O-deficient site (V_O) with 2 H added, close to the a-Al2O3/a-SiO2 interface, depth in a-Al2O3 = 5.2 Å, relative to interface 1 / hybrid DFT (HSE06) (remark: one site in one model; a metastable level; the passivant doesn't stay bonded at the defect; includes a wider rearrangement of the stack; an unsure charge correction; this method missed its lab check) / (+4/+3) charge transition level above the a-Al2O3 VBM: 4.19 eV